Computed values

Task: estimate the DFT-HSE06 result for tetragonal LaIrGe2Si(100) (I4mm) (film thickness 8.8 Å).
Answer: density of states N(E) averaged over approximately EF ± 0.2 eV 0.426 states/eV per atom

Q: What does DFT-r2SCAN give for rhombohedral zirconium oxide (Zr3O) (R-3c)?
A: The density of states N(E) averaged over approximately EF ± 0.2 eV is 0.375 states/eV per atom.

Task: estimate the DFT-HSE06 result for orthorhombic iron monoboride(100) (Cmcm) (film thickness 4.2 Å).
Answer: density of states N(E) averaged over approximately EF ± 0.2 eV 0.314 states/eV per atom, spin polarisation near the Fermi level -12.40 % and max. atomic spin moment ms 2.816 Bohr magnetons

Task: estimate the vdW-DF-C09 result for a (010) slab of monoclinic zirconium titanium ruthenium nitride (Zr2Ti3RuN6) (C2/m) (film thickness 13.8 Å).
Answer: density of states N(E) averaged over approximately EF ± 0.2 eV 0.681 states/eV per atom

Task: estimate the r²SCAN-L result for orthorhombic Ag-In compound AgIn5(010) (Cmmm) (film thickness 13.1 Å) (remark: doubtful).
Answer: density of states N(E) averaged over approximately EF ± 0.2 eV 0.409 states/eV per atom

Task: estimate the r²SCAN+SOC result for rhombohedral Ta-W-Mo compound TaW2Mo2(0001) (R-3m) (film thickness 13.7 Å).
Answer: density of states N(E) averaged over approximately EF ± 0.2 eV 0.671 states/eV per atom

Task: estimate the DFT-PBEsol result for a (100) slab of tetragonal zirconium rhodium copper silicide (ZrRhCuSi2) (I-4m2) (film thickness 7.5 Å).
Answer: density of states N(E) averaged over approximately EF ± 0.2 eV 0.720 states/eV per atom

Task: estimate the DFT-r2SCAN result for Sc5SiS4 (I4/m).
Answer: density of states N(E) averaged over approximately EF ± 0.2 eV 0.424 states/eV per atom